Simulation summary

r²SCAN predicts that the Au1 Hf1(100) surface in P4/nmm (terminated by a half layer of Au1 Hf1 over Au1 Hf1) has a surface energy of 2.09 J/m2. r²SCAN predicts that the alpha-ZnP$_2$O$_6$(010) surface in C2/c (terminated by 2 O over Zn, from the bulk band edges) has an electron affinity of 4.44 eV. HSE06 predicts that the random-alloy phase of Sr$_{0.5}$Ba$_{1.5}$Ti$_6$O$_{13}$ in C2/m has a calculated band gap of 1.38 eV. r2SCAN with HSE06 band edges predicts that Si on Ga's site in Ga7AlP8 in F-43m (site 4a at 0 0 0) has a transition level above valence band (+1/0) of 2.23 eV and a transition level below conduction band (+1/0) of 0.04 eV. r²SCAN predicts that the B2 ScAl(111) surface (terminated by a half layer of Al over Sc) has a tensile surface stress averaged over directions of 1.6 N/m. r2SCAN+U+rVV10 predicts that Co1 O4 Te1 in P2/m has a formation energy of -1.10 eV/atom. r²SCAN gives the Au1 S2 Sc1 Se1 Sn1(010) surface in Cmcm (terminated by Sn over Au, from the bulk band edges) an ionization potential of 4.58 eV. HSE06 predicts that C$_{22}$H$_{28}$MnN$_4$O$_6$ in P$\bar{1}$ has a calculated layer band gap of 3.37 eV.